Computed values

We ran PBEsol on the band of the symmetric Si-Cl stretch of Cl bonded to Si (one mode per cell) at the reacting site after the step O-H* + SiCl4 → O-SiCl3* + HCl on a-SiO2 (4.1 OH/nm²) (computational cell 1.5 nm² in area) (remark: not checked against measurements; one small patch, and a learned potential made the glass; another conformer than in r2SCAN+rVV10; the product may have lower forms; less sure, as it couples to atoms that were held; rough, from few k-points) and found that its infrared band strength per cell, summed over the two in-plane axes is 77 km/mol.